{"compound": "InSc", "space_group": "P4/mmm", "method": "r²SCAN", "density [g/cm³]": 5.950, "mean distance to the nearest neighbour [Å]": 3.131, "lattice constant a [Å]": 3.222, "lattice constant c [Å]": 4.296, "mean distance from the Sc site to its 12 nearest neighbours [Å]": 3.161}